Crystal; Space group; Theory; Volume [Å³ per atom]
AuTlS2; P42_12; HSE06; 26